First-principles data

| Formula | Symmetry | System | Theory | Remark | Result | experimental value |
|---|---|---|---|---|---|---|
| orthorhombic La₂Rh₂PdSn₃ | Amm2 | ε_biax = -1% in the (001) plane | DFT (PBEsol) | - | density of states within about 0.2 eV of the Fermi energy 0.633 states/eV per atom; strain energy E_s 1.812 meV/atom; mean in-plane normal stress in the tension-positive convention -1.222 GPa | - |
| Sn3S4Te2 | P-3m1 | - | DFT-LDA | - | density of states within about 0.2 eV of the Fermi energy 0.298 states/eV per atom | - |
| CuAl2-type FeGe₂ | - | +1% axial strain in the [100] direction | r2SCAN meta-GGA | doubtful: the average over energy may be far from the value at the Fermi level itself, and can even change the other way | density of states within about 0.2 eV of the Fermi energy 0.395 states/eV per atom | - |
| Pd3AgCu2Au2 | R3m | - | HSE06 hybrid DFT | - | density of states within about 0.2 eV of the Fermi energy 0.247 states/eV per atom | - |
| hexagonal PuSb | P6₃/mmc | - | PBEsol+SOC | - | density of states within about 0.2 eV of the Fermi energy 3.149 states/eV per atom; max. atomic spin moment m_s 4.686 μ_B; largest absolute orbital contribution to an atom's magnetic moment 2.942 μ_B; ΔE relative to Pm3̄m 96.42 meV/atom | PuSb (NaCl type, Fm-3m): ordered moment 0.75 μB (for Pu, ferromagnetic phase) |
| tetragonal BaSr₄Y₄ | I4/mmm | keeping the BaSr₄Ca₄ lattice | HSE06 hybrid DFT | - | density of states within about 0.2 eV of the Fermi energy 1.853 states/eV per atom | - |
| tetragonal La₂NBi | P4/nmm | - | r2SCAN meta-GGA | - | density of states within about 0.2 eV of the Fermi energy 0.080 states/eV per atom | - |
| monoclinic Lu₂Mo₂C₃ | C2/m | - | SCAN | - | density of states within about 0.2 eV of the Fermi energy 0.297 states/eV per atom | - |
| NbSnPtSe6 | R3 | - | r2SCAN meta-GGA | - | density of states within about 0.2 eV of the Fermi energy 0.396 states/eV per atom | - |
| orthorhombic Hf₂PdO | Cmcm | keeping the Hf₂PdN lattice | HSE06 hybrid DFT | - | density of states within about 0.2 eV of the Fermi energy 0.236 states/eV per atom | - |
| Sn4C2TeSe | P-6m2 | - | N12 | doubtful: it relaxed to a cell whose proportions differ from the given one's by over 8% | density of states within about 0.2 eV of the Fermi energy 0.361 states/eV per atom | - |
| monoclinic Ca₄Ir₂Co₂AlGa | C2 | - | DFT (PBEsol) | - | density of states within about 0.2 eV of the Fermi energy 0.628 states/eV per atom; spin polarisation of the electronic states near the Fermi level -13.50 %; max. atomic spin moment m_s 0.830 μ_B | - |
| Sc2Cu2Al2InSn | Cmmm | +2.25% biaxial strain in the (100) plane, other dimensions held | mBEEF | - | density of states within about 0.2 eV of the Fermi energy 0.439 states/eV per atom | - |
| tetragonal V₃Fe₄ | I4/mmm | - | DFT (PBEsol) | doubtful | density of states within about 0.2 eV of the Fermi energy 0.617 states/eV per atom; spin polarisation of the electronic states near the Fermi level 2.90 %; max. atomic spin moment m_s 1.946 μ_B | - |
| Cu7In | Fm-3m | - | r2SCAN meta-GGA | - | density of states within about 0.2 eV of the Fermi energy 0.229 states/eV per atom | - |
| orthorhombic Al₄NP₂Sb | Pmm2 | keeping the Ga₄NP₂Sb lattice | v2-sregTM | - | density of states within about 0.2 eV of the Fermi energy 0.105 states/eV per atom | - |